Simulation summary

According to DFT-PBEsol, Au_Pd (next to 8 Pd and 4 Sn) in tetragonal Pd2AgSn [P4/mmm] (1 in 16) has a substitution energy of 0.64 eV.